Simulation summary

NiAs-type AuSn(10-10), 3.8 Å thick film by PBE → workfunction 4.30 eV
L10 PtNi(110) (space group #123), 5.7 Å thick film by PBEsol → workfunction 5.50 eV